DFT results

- amorphous In-Ga-O with In:Ga = 1:1, O atom (bonded to 3 In; 3.91 Å from the defect) at interstitial H (charge +1; as a hydroxyl; nearest metals Ga at 2.3 Å, Ga at 2.3 Å, Ga at 2.5 Å, Ga at 2.9 Å and In at 3.2 Å): r2SCAN (remark: not checked against measurements; a learned potential made the glass; without the cell's charged background, about 0.2 eV higher per unit of positive charge; with the core hole its sign may differ) O 1s binding energy shift in the initial-state approximation, relative to the O mean in the pristine film -0.37 eV, defect-induced initial-state shift in the O 1s binding energy of the same atom 0.25 eV
- Cu self-adatom on fcc Cu(110), in a larger cell of 160 sites, ideal cut: r2SCAN (remark: this method missed its lab check) migration barrier parallel to [-110] 0.30 eV, E_m (⊥ [-110]) 0.35 eV
- amorphous In-Ga-Zn oxide (In:Ga:Zn = 1:1:2), O atom (bonded to 1 Ga and 3 Zn; 2.64 Å from the defect) at interstitial H (charge -1; as H on metal; nearest metals Ga at 1.7 Å, In at 1.9 Å, Zn at 2.7 Å, In at 3.1 Å and Zn at 3.2 Å): r2SCAN (remark: such values missed their lab check; a learned potential made the glass; usually not the lowest form at this charge) ¹⁷O QCC (C_Q) -1.74 MHz, η_Q 0.74
- hydroxylated α-Al2O3(0001), with 15.3 bridging OH per nm², band of the bend of OH bonded to two Al (mixed with the bend of OH bonded to two Al and Hf; the lower in wavenumber of 2 such; one mode per cell) at the reacting site after the step O-H* + HfCl4 → O-HfCl3* + HCl, 1.4 nm² cell: PBEsol (remark: not checked against measurements; the product may have lower forms; rough, from few k-points) sum of the two in-plane components of the infrared intensity per cell 300 km/mol
- adsorbed AlCl3 on an unsupported WSe2 monolayer, coverage 0.66 per nm², intact: HSE06-D3//r2SCAN+rVV10 (remark: not checked against measurements) adsorption energy referenced to half a gas-phase Al2Cl6 molecule -0.44 eV
- β-silicon nitride, Ge_Si–P_Si center, charge +1, C1 symmetry: HSE06 at r2SCAN's lattice interatomic distance d_P–N from the defect P, averaged over 4 adjacent N atoms 1.655 Å
- InGaZnO4 (space group P2/m), Sn on Ga's site next to a vacancy of O, with its cations ordered, on the O site with 2 Ga + 2 Zn neighbours at a mean 1.99 Å, net spin 0 μB at charge +3 and 1 μB at charge +2, in a metastable form at charge +3: HISS (remark: one charge is never the lowest (negative U); the pair isn't bound at some charges; such values missed their lab check) vertical emission energy for radiative electron capture at charge state +3 0.80 eV, vertical photoionisation energy for electron release from charge state +2 3.92 eV, vertical emission energy for radiative capture of a hole by the defect in charge state +2 0.13 eV, vertical absorption energy for exciting a valence band electron to the defect at charge +3 3.25 eV
- Ru(0001) with a quarter monolayer of atomic oxygen adsorbed at hcp hollows in a (2×2) arrangement, C atom (bonded to H, C and N; C-C 1.36 Å, C-N 1.38 Å) of intact adsorbed imidazole, coverage 0.99 per nm²: r2SCAN on r2SCAN+rVV10 geometries ground-state Bader charge of C 0.56 e, Bader atomic charge q(C) in the core-hole final state, hole charge counted -0.81 e, adsorbate Bader electron gain in the core-hole state (overstates charge transfer) 0.54
- amorphous oxide with a metal composition of In:Ga:Zn = 1:3:6, Ga atom (bonded to 4 O; 3.78 Å from the defect) at an O vacancy holding one H (charge -1; as H on metal; the missing O was bonded to 1 Ga and 2 Zn; nearest metals Ga at 1.5 Å, Zn at 1.7 Å, Zn at 1.8 Å, Zn at 2.7 Å and Ga at 3.3 Å): r2SCAN (remark: such values missed their lab check; a learned potential made the glass; metals trap two of the electrons, and in HSE06 such forms are almost never as stable as charge +1) ⁷¹Ga C_Q -7.8 MHz, η_Q 0.89
- BaCuP (space group P63/mmc), r2SCAN structure: PBEsol mean Fermi velocity v_F 4.59 ×10⁵ m/s
- aqueous complex formation ([Cu(H2O)6]^2+ + SO4^2- = [Cu(SO4)(H2O)5] + H2O), ligand, in any protonation state: sulfate: r2SCAN-D4/SMD//B3LYP-D4 with 12 explicit outer waters (remark: the same calculation in ωB97M-V/SMD missed its lab check; the method's mean absolute error on like measurements is 1.9 log units) log₁₀ K_bind (25 °C) 6.0
- a 5-atom Sn cluster on bare cubic TaN(100), distorted, unreacted with the surface: r2SCAN+rVV10 (remark: this method missed its lab check; the slab's magnetism may be an artefact; a soft, vacancy-free slab, unlike the real crystal) energy of the heaped or upright form less the flat-lying form 0.39 eV